DFT results

Task: estimate the DFT-PBEsol result for Ca4Po3S [Pm-3m].
Answer: lowest zone-centre optic mode frequency (negative when imaginary) -81.84 cm^-1, average high-frequency dielectric constant 7.289, polarization-averaged long-wavelength refractive index 2.700 and optical anisotropy Δn (ne − no) 0.000

Task: estimate the DFT-r2SCAN result for SrCaNI [P-3m1].
Answer: a-axis length 3.906 Å, cell parameter along the c axis 15.03 Å, ρ 4.492 g cm⁻³, mean nearest-neighbour distance 2.760 Å, shortest Sr–X distance (X in the first shell) 2.621 Å and longest Sr bond length in the first coordination shell 2.621 Å